| Formula | Symmetry | Functional | Calculated band gap minus the self-trapped hole level depth [eV] |
|---|---|---|---|
| glaserite-type K3ScV2O8 | - | derived from HSE06, and from the study of self-trapping (r²SCAN, with the carrier's self-interaction removed) | 3.15 |
| AgReO4 | I41/a | derived from HSE06, and from the study of self-trapping (r²SCAN, with the carrier's self-interaction removed) | 2.81 |